Q: What does one-shot HSE06 on r2SCAN+rVV10 orbitals and geometries give for a free-standing (101) film of 8 cation layers cut from polar orthorhombic (Pca21) Hf0.5Zr0.5O2 (polar axis c, Hf and Zr in alternate planes, with 1 HF taken up on each face per 37 Å² cell) (remark: not checked against measurements; it may have no barrier to the lower form; sensitive to the arrangement of H; only metastable; the k-mesh can miss a band edge)?
A: The electron affinity (EA) based on the bulk conduction band edge, on the face with positive polarisation charge is 1.72 eV and the χ (bulk CBM, P⁻ surface) is 3.93 eV.